DFT results

## Ag2InGaO4 (Pnnm)
DFT-PBEsol results
G_VRH: 39.43 GPa
modulus of elasticity (Hill average): 108.0 GPa
Hill-averaged Poisson ratio: 0.369
longitudinal acoustic velocity (polycrystalline average): 5.109 km s⁻¹
polycrystalline shear wave velocity: 2.325 km s⁻¹